DFT results

| Formula | Space group | System | expt. | Theory | Remark | Result |
|---|---|---|---|---|---|---|
| Ga3BN2P2 | P-4m2, no. 115 | - | - | LDA | doubtful: it includes the strain energy of another functional's geometry | formation energy from the elements -0.38 eV/atom |
| CoPS | Pmn2_1, no. 31 | +1% uniaxial strain along [100] | - | HSE | - | d_max from P to its first coordination shell 2.236 angstrom; mean transverse strain ε_trans -0.195 % |
| RbKCaSnO4 | P2/m, no. 10 | -3% biaxial strain in the (001) plane | - | PET-OMat-S (machine-learned potential) | - | average volume per atom 15.2 Å3/atom |
| K2Cu2SeTe | P-6m2, no. 187 | - | - | WC | - | average volume per atom 26.0 Å3/atom |
| ordered NbS0.5Se1.5 | P3m1, no. 156 | - | - | LDA | - | average volume per atom 19.4 Å3/atom |
| ZrCuAuZn | F-43m, no. 216 | - | - | GGA-PBEsol | - | wavenumber of the lowest-lying optical phonon at the Brillouin zone centre (negative if imaginary) 104.4 cm-1 |
| ordered Sr1.75Ca0.25As | R3m, no. 160 | on the lattice of Sr7CaP4 | - | HSE | - | wavenumber of the lowest-lying optical phonon at the Brillouin zone centre (negative if imaginary) 49.88 cm-1 |
| LaPt4Zn | Cmmm | - | - | HSE | - | calculated VBM–CBM gap 0.00 eV |
| beta-KrF2 | - | - | - | HSE | - | calculated VBM–CBM gap 4.77 eV |
| GeO2 | Ama2, no. 40 | - | GeO2 (rutile, P42/mnm): band gap = 4.6 eV | HSE | - | calculated minimum direct band gap 5.774 eV |
| HfPt2Ga | P63/mmc | +0.75% biaxial strain in the (11-20) plane | - | HISS | - | electronic density of states near the Fermi level (within about 0.2 eV) 0.263 states/eV per atom; strain energy per atom 1.986 meV/atom; average in-plane stress (σ_xx + σ_yy)/2 (tensile > 0) 2.534 GPa |
| Sc2TiInN | P4/mmm, no. 123 | - | - | GGA-PBEsol | - | electronic density of states near the Fermi level (within about 0.4 eV) 0.683 states/eV per atom |